r²SCAN run on TiTaMn [Imma] finished: unscreened Drude plasma energy = 3.57 eV, minimum unscreened plasma energy over polarizations = 3.00 eV, energy of the lowest plasmon mode = 19.00 eV, plasmonic FOM (−Re ε/Im ε) at 633 nm = 0.01, solar absorptance of an opaque sample = 40 %, visible light transmittance of a 10 nm film = 17 %
r²SCAN run on hexagonal SmCo3B2 [P6/mmm, hexagonal] finished: unscreened Drude plasma energy = 3.09 eV, minimum unscreened plasma energy over polarizations = 2.16 eV, energy of the lowest plasmon mode = 13.59 eV, solar absorptance of an opaque sample = 44 %, visible light transmittance of a 10 nm film = 23 %, width of the photon-energy range with hyperbolic dispersion = 0.00 eV